Calculations on Li₃SbS₄ [Pmn2₁, #31] with r2SCAN shifted to the HSE06 gap yield a refractive index at long wavelengths of 2.10, an electronic permittivity of 4.39, a refractive index at 589 nm of 2.19, a birefringence at long wavelengths of 0.022, a birefringence at 589 nm of 0.026 and a Abbe number of 16.
Calculations on Cu₃Ge [Pm3̄m, #221] with r2SCAN yield a formation energy of 0.03 eV per atom.
Calculations on NbTl₃Se₂S₂ [Fmm2, #42] with r2SCAN+rVV10 yield a nearest neighbours (Nb–S) of 2.27 Å, a nearest neighbours (Nb–Se) of 2.42 Å and a nearest neighbours (Tl–S) of 3.08 Å.
With r2SCAN, we obtain for ordered AgGa₀.₅Al₀.₅ [C2/c, #15] an interband ε2 (0.5 eV) of 69, an interband ε2 (0.75 eV) of 50, an interband ε2 (1 eV) of 44, an interband ε2 (1.25 eV) of 49, an interband ε2 (1.5 eV) of 42 and an interband ε2 (2 eV) of 27.
With r2SCAN shifted to the HSE06 gap, we obtain for PdMgF₆ [P3̄1c, #163] an onset of direct absorption at 1 per μm of 4.35 eV, a calculated onset above band gap of 0.27 eV, an onset of direct absorption at 10 per μm of 4.54 eV, a direct absorption at 589 nm of 0.00 per μm and an efficiency of an ideal solar cell 0.5 μm thick by direct absorption of 0.0 %.
With r2SCAN, we obtain for NbScMg₂N₄ [P2/m, #10] a quadrupole coupling size (Nb) of 59.5 MHz and a highest NQR line (Nb) of 9.92 MHz.
Calculations on PdPbCs₂Cl₆ [Fm3̄m, #225] with r2SCAN+rVV10 yield a calculated least direct gap of 0.73 eV and a calculated band gap with spin-orbit coupling of 0.61 eV.
Calculations on WPd6In [P4/mmm] with r2SCAN (remark: metallic, and in good metals electrons carry most of the heat) yield a bulk over shear modulus of 2.48, a longitudinal sound speed of 4.81 km/s, a transverse sound speed of 2.46 km/s, a mean sound speed of 2.76 km/s, a Debye temperature of 330 K and a minimum lattice thermal conductivity of 0.87 W/(m K).